Computed values

formula & system & functional & initial length of the Cl–Si bond to the surface [Å] & atoms-in-molecules (AIM) charge on the kicked Cl before the impulse [e] \\
\hline
Si(100)-(2×1):H surface (one H per dimer atom) after substitution of Cl for H at 1.7 sites/nm² & recoil ejection of Cl from the surface, PKA: outermost Cl with 1 Cl–Si bond to the surface, direction: outward normal, cell: 1.18 nm², temperature: 0 K & r2SCAN & 2.08 & -0.75 \\